Computed values

Sn2Si5C2Ge5 in P1, neutral C vacancy (next to 3 Si and 1 Sn), 28-atom cell, from the pure elements by r2SCAN meta-GGA → ΔEf -0.97 eV